[r2SCAN+rVV10] Ta_5 on low-temperature (α) cristobalite SiO2(101), 4.9 F·nm⁻², lowest form found, unreacted with the surface (remark: this method missed its lab check; rests on an intact structure that is metastable against reacting with the surface; the program warned about an electronic state): energy gain per atom on clustering of isolated adatoms (positive if clustering is favourable) = 4.68 eV, ΔE for detaching one adatom to infinite separation on the surface = 6.25 eV, per-atom energy with the bulk metal as zero = 3.40 eV, mean adsorption energy per atom relative to free atoms (positive = exothermic) = 4.91 eV, reaction energy for dissociation into adsorbed fragments of 3 and 2 atoms = 6.69 eV
[transition-state theory on r2SCAN+rVV10] Cu2O(100) with a bridging OH density of 5.6 nm⁻², as a model of the native oxide on Cu, reaction O-H* + HfCp2Cl2 → O-Hf(C5H5)Cl2* + CpH (HfCp2Cl2 = dichlorobis(cyclopentadienyl)hafnium), 1.43 nm² cell, gas at 10 Pa (remark: this method missed its lab check on sticking probabilities; with estimated vibrations): log10 of the net rate per site in s⁻¹ at 150 °C, ignoring competing reactions = -2.5, log10 of the net rate per site in s⁻¹ at 250 °C, ignoring competing reactions = -2.3, log10 of the net rate per site in s⁻¹ at 350 °C, ignoring competing reactions = -2.2, log10 of the net rate per site in s⁻¹ at 450 °C, ignoring competing reactions = -2.1
[r2SCAN+rVV10] an adatom of In on free-standing monolayer InSe: preferred charge state when the Fermi level lies at the middle of the band gap = 1 e
[HSE06] near-interface Si dangling bond backed by three Si, Si2N2O on Si(001), 1.0 Å into the Si from interface 2, total charge 0, reaction: Si-H + HF → Si-F + H2 (remark: one path at one site in one model; the bonds that change differ from those named; not checked against measurements): initial-state energy E_IS referenced to the isolated neutral passivated dangling bond and HF(g) = 0.65 eV, saddle-point energy measured from the neutral passivated site and a gas-phase HF molecule at infinite separation = 2.26 eV, final-state energy E_FS measured from the neutral passivated site and gas-phase HF at infinite separation = 0.16 eV, E(separated products) − E(separated reactants) = -0.63 eV
[harmonic transition-state theory on rev-vdW-DF2] *SiCl3I → *SiCl2I + *Cl on the Ni/Si-terminated NiSi(111) facet (remark: this method missed its lab check on barriers): base-10 logarithm of the forward reaction rate constant in s⁻¹ at 200 °C = 6.4, base-10 logarithm of the forward reaction rate constant in s⁻¹ at 300 °C = 7.7, base-10 logarithm of the forward reaction rate constant in s⁻¹ at 400 °C = 8.5, log10 of the reverse rate coefficient in s⁻¹ per surface site at 300 °C, for unit coverages of the reacting species = -6.8, log₁₀ of the surface reaction probability per collision from the gas phase at 300 °C = -4.4
[CCSD(T)//ωB97X-D3(BJ)] gaseous RuHCl, name: chlorohydridoruthenium (remark: not checked against measurements; a ground state's spin is unsure): first vertical ionization energy = 9.74 eV, adiabatic ionisation potential (AIP) = 8.50 eV, EA_v = 2.17 eV, electron affinity (adiabatic) = 2.27 eV
[r2SCAN] amorphous In-Ga-Zn oxide (In:Ga:Zn = 1:1:2), O atom (bonded to 2 In and 1 Zn; 3.02 Å from the defect) at interstitial H (charge +1; as a hydroxyl; nearest metals Ga at 2.3 Å, Zn at 2.4 Å, Zn at 2.5 Å, Zn at 2.6 Å and In at 3.1 Å) (remark: such values missed their lab check; a learned potential made the glass): ¹⁷O quadrupole coupling C_Q (eQV_zz/h) = 5.06 MHz, asymmetry η_Q of the quadrupole coupling tensor = 0.29
[LDA] an antiparallel bilayer of HfS2 in AbC AcB stacking, under a vertical pressure of 4 GPa, sites lettered from the bottom, anions in capitals (remark: not checked against measurements): E_VBM − E_vac (top side) = -6.320 eV, conduction band minimum relative to the top vacuum level = -5.447 eV
[HSE06+rVV10 on r2SCAN+rVV10 geometries] one Y atom on free-standing monolayer 1H-WS2 with one S vacancy in the upper face, where it lands from above, in a periodic sheet of 80 atoms: energy of the highest occupied state referenced to the atom-side vacuum level = -4.99 eV, E_LUMO − E_vac (atom side) = -4.02 eV
[HSE06 at r2SCAN's lattice] monoclinic HfO2 (P21/c), N-N pair (N_i–N_i), charge -2, at a 3-fold site of O, C1 symmetry, local vibrational mode: the only one, mainly a stretch of N-N (remark: its lab check passed, but had no case like this): mode frequency (harmonic) = 1667 cm^-1
[ωB97M-V//ωB97X-D3(BJ)] gas-phase dissociative ionization e⁻ + HiPr-amd → CH3CHNHC(CH3)NCH(CH3)2 + CH3⁺ + 2 e⁻, parent molecule: N,N'-diisopropylacetamidine: thermodynamic energy threshold E_thr at 0 K = 13.22 eV
[r2SCAN] amorphous InGaZnO4, O atom (bonded to 2 Ga and 1 Zn; 3.43 Å from the defect) at an O vacancy holding one H (charge +1; as H on metal; the missing O was bonded to 2 Ga and 1 Zn; nearest metals Ga at 1.9 Å, Zn at 2.4 Å, Ga at 2.9 Å, Ga at 3.0 Å and In at 3.5 Å) (remark: such values missed their lab check; a learned potential made the glass): ¹⁷O quadrupole coupling C_Q (eQV_zz/h) = 6.13 MHz, asymmetry η_Q of the quadrupole coupling tensor = 0.33